Task: estimate the DFT-HSE06 result for substitutional Mn on the Ga site complexed with substitutional P on the N site in GaN (charge +2, spin 1, about C3v symmetry, nucleus: Ga with 4 N at 1.92 to 2.04 Å, 3.25 Å from the atom with the most spin, mean of 6 alike).
Answer: ⁶⁹Ga quadrupolar coupling constant CQ 28.6 MHz, EFG asymmetry parameter η 0.17, ∫(ρ↑ − ρ↓) dV over the atom's Voronoi cell 0.006 electrons, Ns↑ − Ns↓ in the atom's PAW sphere 0.003 electrons, p-orbital spin population in the atom's PAW sphere 0.004 electrons and d-orbital spin population in the atom's PAW sphere -0.001 electrons